Simulation summary

| Crystal | Space group | Case | Theory | Valence band maximum below the vacuum level [eV] |
|---|---|---|---|---|
| ordered Ba0.8Ca0.2Te(11-20) slab | #166 | slab thickness = 7.2 Å | PBEsol | 3.7 |
| Zr5Te4(001) slab | #87 | slab thickness = 3.8 Å | r2SCAN | 3.7 |